First-principles data

rock-salt lanthanum nitride was studied in r²SCAN+rVV10, where its magnetization M equals 0.0 μB/atom.

TiAuIn (R3m) was studied in r2SCAN, where its ρ$_{calc}$ equals 9.56 g cm⁻³ and its cohesive energy equals 3.84 eV/atom.

In$_4$AsSe (#164) (spin-orbit: if heavy) was studied in r2SCAN, where its electrical resistivity due to phonon scattering at 300 K in the direction of highest conductivity (r²SCAN plus any spin-orbit coupling correction) equals 23.05 μΩ-cm, its resistivity along the most resistive direction divided by that along the least resistive (r²SCAN, any spin-orbit correction included) equals 1.67, its r2SCAN Ziman electron-phonon resistivity at 77 K, SOC-corrected where applicable equals 5.46 μΩ-cm, its phonon-limited TCR at 300 K (r2SCAN, including any SOC correction) equals 0.345 % per K, its Drude transport lifetime τ$_{tr}$ at T = 300 K equals 8.7 fs and its intraband plasma energy at the r2SCAN level equals 4.59 eV.

Within r2SCAN, the (001) surface of Ca4Tb2Pb2CO (P4/mmm) is found to have a specific surface energy of 0.9 J/m^2.

Al$_5$C$_3$N (#194) was studied in HSE06, without spin-orbit coupling, where its computed energy gap of the photodiode's absorbing layer equals 2.31 eV.

Within AMSET without the carriers' screening of phonons (r²SCAN's bands fitted to HSE06's, with spin-orbit coupling), YAgTe$_2$ (#160) (temperature: 900, bands: hse06, carriers: holes, doping: 19) is found to have an AMSET thermopower at 900 K for 10¹⁹ cm⁻³ hole doping of 332 μV K⁻¹, a maximum p-type power factor at 900 K from AMSET of 10.0 μW/(cm K²), a maximum p-type power factor along the best axis at 900 K from AMSET of 11.6 μW/(cm K²), a p-type power factor anisotropy at 900 K (AMSET, best-axis peak over worst-axis value at the same doping) of 1.2 and a maximum p-type thermoelectric figure of merit at 900 K (assumed κ$_L$) of 0.46.

Ag$_3$Au$_3$Ge$_{10}$P$_{12}$ (#160) was studied in r²SCAN+rVV10, where its bulk modulus K equals 82 GPa.

Within r2SCAN, Ba$_2$HgF$_6$ (#14) is found to have a modulus of rigidity (G) of 18 GPa and a Young's modulus (Y) of 50 GPa.

Pd$_6$ZnBi (#123) was studied in Ziman's formula (on r²SCAN's electron-phonon coupling, with PBEsol's spin-orbit correction), where its phonon-limited TCR at 300 K (r2SCAN, including any SOC correction) equals 0.344 % per K.

Within r²SCAN, of the electrons alone, at long wavelengths, CsGe2I5 (C2/m) is found to have a birefringence δ of 0.748 and a refractive index n of 2.789.

Within r2SCAN, Zr$_3$TeSe$_2$ (#187) is found to have a magnetization M of 0.0 μB/atom.

Within HSE06, Al$_4$GeC$_4$ (#186) is found to have a computed E$_g$ of 1.3 eV.

HgGe3Si4As2 (C2) was studied in r²SCAN+rVV10, where its bulk modulus K equals 77 GPa.

Within r2SCAN, BONH$_2$ (#33) is found to have a cell volume per atom of 6 Å³ per atom.

Within r²SCAN+rVV10, CuAu-ordered In$_{0.5}$Ga$_{0.5}$P (temperature: 300) is found to have a r2SCAN-BTE phonon thermal conductivity at 300 K, maximised over all directions of 62.00 W m-1 K-1, a r2SCAN-BTE orientationally averaged lattice thermal conductivity at 300 K in the isotopically pure limit of 60.44 W m-1 K-1, a r2SCAN BTE 4ph share of heat-carrying phonon scattering at T = 300 K of 26.5 %, a phonon MFP at 50% of cumulative κ$_L$ at 300 K from the Boltzmann transport equation with r2SCAN of 446.9 nm, an aa component of the lattice thermal conductivity tensor at 300 K (BTE with r2SCAN force constants) of 62.00 W m-1 K-1 and a phonon thermal conductivity along b at 300 K from r²SCAN Boltzmann transport calculations of 62.00 W m-1 K-1.

Cu$_3$VO$_6$ (#36) was studied in r²SCAN+U, where its ρ$_{calc}$ equals 4.47 g cm⁻³ and its energy relative to competing phases equals 87 meV per atom.